PET-OMat-S (machine-learned potential) predicts that a neutral Au-on-Hf antisite in Hf4AuS8 (I-4m2) (26-atom cell, from the pure elements) has an E_form of 4.6 eV.

HSE predicts that neutral antisite As on the Se sublattice (As_Se) (site 1 of 2) in As1 Sb1 Se2 Y4 (P2/m) (32-atom cell, μi = μi(pure element)) (remark: doubtful: it includes the strain energy of another functional's geometry) has an E_form of 0.3 eV.